Simulation summary

We ran LAK ΔSCF on r²SCAN geometries on a Ga atom (neighbours O at 1.83, 1.86, 1.87 and 1.88 Å; nearest metal Zn at 2.89 Å) in a-InGaZnO4 obtained at a quenching rate of 270 K ps⁻¹ (defect-free quenched configuration #4) (remark: not checked against measurements; a learned potential made the glass) and found that its core-level Ga 2p binding-energy shift (relative to its element's mean in the defect-free film) is 0.14 eV.